Calculated properties

[DFT (r2SCAN)] KNaPa2S5 [I4/mcm]: dNN(Na–S) = 2.61 angstrom, dNN(Pa–S) = 2.69 angstrom, dNN(K–S) = 3.56 angstrom
[DFT (r2SCAN)] ScCo2NiC [P4/mmm]: dNN(Ni–C) = 1.91 angstrom, dNN(Co–C) = 1.93 angstrom, dNN(Sc–Co) = 2.72 angstrom
[DFT (r2SCAN)] TiTa2B2 [P4/mbm]: closest B–B contact distance = 1.86 angstrom, dNN(Ta–B) = 2.43 angstrom, dNN(Ti–B) = 2.49 angstrom
[DFT (r2SCAN)] CuAu [Pmma]: dNN(Cu–Au) = 2.66 angstrom
[DFT (r2SCAN)] KIn2F7 [Immm]: dNN(In–F) = 2.08 angstrom, dNN(K–F) = 2.75 angstrom
[DFT (r2SCAN)] Ba3In3Sn [C2/m]: dNN(In–Sn) = 2.99 angstrom, closest In–In contact distance = 3.12 angstrom, dNN(Ba–Sn) = 3.57 angstrom, dNN(Ba–In) = 3.62 angstrom
[DFT (r2SCAN)] Na3BiMg2O6 [C2/m]: dNN(Bi–O) = 2.12 angstrom, dNN(Mg–O) = 2.14 angstrom, dNN(Na–O) = 2.38 angstrom
[r2SCAN+U] Mg3FeSi2O8 [Pmc21]: dNN(Si–O) = 1.61 angstrom, dNN(Mg–O) = 2.05 angstrom, dNN(Fe–O) = 2.07 angstrom
[DFT (r2SCAN)] Ra2ZnIrO6 [Fm-3m]: dNN(Ir–O) = 1.95 angstrom, dNN(Zn–O) = 2.15 angstrom, dNN(Ra–O) = 2.91 angstrom
[DFT (r2SCAN)] Ti4C2O [C2/m]: dNN(Ti–C) = 2.07 angstrom, dNN(Ti–O) = 2.12 angstrom
[DFT (r2SCAN)] Ag7ZnGa2Sn2 [Cmmm]: closest Ag–Ag contact distance = 2.80 angstrom, dNN(Ag–Ga) = 2.80 angstrom, dNN(Ag–Sn) = 2.85 angstrom, dNN(Ag–Zn) = 2.86 angstrom
[DFT (r2SCAN)] ScMgAuZn [F-43m]: dNN(Mg–Au) = 2.85 angstrom, dNN(Sc–Au) = 2.85 angstrom, dNN(Sc–Zn) = 2.85 angstrom